Q: What does DFT (PBE) give for an ultrathin sheet of Ge2SSe (remark: doubtful: it relaxed to a cell whose proportions differ from the given one's by over 8%)?
A: The ionization potential is 5.1 eV.

Task: estimate the DFT (r2SCAN) result for Li2AgSb (Cmcm) (+2.4% biaxial strain in the (001) plane, other dimensions held).
Answer: E_strain 4.779 meV per atom and average in-plane normal stress (+ tensile, − compressive) 1.460 GPa